(101)-oriented alpha-cristobalite SiO2 with 4.9 Q3 Si-OH surface sites per nm², those unreacted O-H bonds that were held in place (5 per cell) around the step O-MoCl4* + SiH4 → O-MoHCl3* + SiH3Cl (earlier: MoCl5 binds at O-H and loses Cl as HCl), cell area 1.6 nm² by finite-field PBEsol (remark: not checked against measurements; each bond is taken as a local mode) → summed infrared intensity of their stretches (before the step, field normal to the surface) 46 km/mol